Computed values

DFT-r2SCAN predicts that AgCu2Sb (F-43m, No. 216) has a formation energy from the elements of 0.27 eV/atom. DFT-PBEsol gives ScTaO4 (Cmc2_1, No. 36) (uniaxial strain ∥ [010]: +1.5%) an E_strain of 0.602 meV atom⁻¹ and a uniaxial stress (tension positive) of 1.137 GPa. DFT-PBEsol predicts that cubic Laves phase ZrV2 (+2.4% (001) biaxial strain) (remark: without LO-TO splitting) has a highest optical phonon frequency at Γ of 249 1/cm. PET-OMat-S (machine-learned potential) predicts that CoCu3 (Cmmm, No. 65) (+3% (001) biaxial strain) has an E_strain of 17.54 meV atom⁻¹ and an average in-plane normal stress (+ tensile, − compressive) of 7.776 GPa.